DFT-r2SCAN predicts that a Ga atom (neighbours O at 1.86, 1.86 and 1.86 Å; H at 1.54 Å; nearest metal Zn at 3.16 Å; 1.54 Å from the defect) at an O vacancy holding two H (charge 0; as two H on metals; the missing O was bonded to 2 In, 1 Ga and 1 Zn; nearest metals Zn at 2.0 Å, Ga at 2.4 Å, In at 2.5 Å, In at 2.5 Å and Ga at 3.3 Å) in low-density a-InGaZnO4 model with ρ = 4.75 g·cm⁻³ (remark: not checked against measurements; a learned potential made the glass; with the core hole its sign may differ) has a Ga 1s XPS binding energy shift (initial-state approximation) referenced to the mean of all Ga sites in the defect-free film of -0.02 eV and a change in the atom's initial-state Ga 1s binding energy on introducing the defect of -0.08 eV.